crystal & system & method & remark & reverse activation barrier from the separately adsorbed products [eV] \\
\hline
HCOOH* → HCO* + OH* over Ru(0001) precovered with acetylacetonate at 2.5 nm⁻² & 1.59 nm² cell, acac: acetylacetonate & optB88-vdW//rev-vdW-DF2 & the same calculation in rev-vdW-DF2 missed its lab check on clean surfaces' barriers; an adsorbed state may be short-lived & 0.95 \\